We ran LDA on CaCeCuO$_{4}$ (#39) and found that its heat of formation is -2.74 eV per atom. When ordered Si$_{0.5}$Ge$_{0.25}$Sn$_{0.25}$ (#25) is calculated with PET-MAD-S 1.6 (machine-learned potential), the heat of formation is 0.10 eV per atom. When Al$_{2}$GaInP$_{4}$ (#6) is calculated with PET-MAD-S 1.6 (machine-learned potential), the heat of formation is -0.57 eV per atom. When Li5Fe2Ni5O12 (C2) is calculated with PBE+U, the heat of formation is -1.61 eV per atom. When B$_{6}$Fe$_{4}$La$_{3}$Ru$_{4}$ (#42) is calculated with PBEsol, the heat of formation is -0.38 eV per atom. When AgIn$_{2}$Sn (#164) is calculated with PBE, the heat of formation is 0.05 eV per atom. When CoF$_{6}$InV (#102) is calculated with PBE+U, the heat of formation is -2.54 eV per atom. When BaMnSb2 (I4/mmm) is calculated with SCAN (remark: not the ground state; doubtful: it includes the strain energy of another functional's geometry), the heat of formation is -0.68 eV per atom. We ran PET-OMAD-S (machine-learned potential) on As$_{2}$GaIn$_{3}$Sb$_{2}$ (#115) and found that its heat of formation is -0.14 eV per atom. When AgPtSbSn (#31) is calculated with LDA (remark: doubtful: it includes the strain energy of another functional's geometry), the heat of formation is -0.08 eV per atom. We ran PET-OMAD-S (machine-learned potential) on ordered CdS0.125Se0.125Te0.75 (Pmm2) and found that its heat of formation is -0.42 eV per atom. When Pb2ZrTiO6 (P4/mmm) is calculated with PBEsol, the heat of formation is -2.43 eV per atom. When CMo$_{2}$N$_{3}$Ta$_{2}$ (#12) is calculated with MACE-MPA-0 (machine-learned potential) (remark: doubtful: it relaxed to a cell whose proportions differ from the given one's by over 8%), the heat of formation is -0.54 eV per atom. When MoSi2-type AlCr$_{2}$ is calculated with r2SCAN, the heat of formation is 0.03 eV per atom. As measured, it has a formation enthalpy of -32.7 kJ/mol (C11). We ran PBEsol on Pb$_{4}$SeSnTe$_{4}$ (#160) and found that its heat of formation is -0.39 eV per atom. When CNa$_{4}$OTe$_{6}$ (#189) is calculated with PBE+D3, the heat of formation is -0.16 eV per atom.